formula  case  functional  remark  excess energy over the otherwise identical capacitor with a polar film [meV per formula unit]
t-phase (P42/nmc) HfO2(100) capacitor with shorted top and bottom Ru(0001) electrodes  8 cation planes thick, clamped to the polar phase's lattice, pseudocubic indices, fourfold axis in the plane along the polar phase's long axis, hcp Ru strained to fit the film, abrupt single-domain model  PBEsol on r2SCAN+rVV10 geometries  not checked against measurements; the electrode is strained by up to 6.4%; the film's middle turned polar  64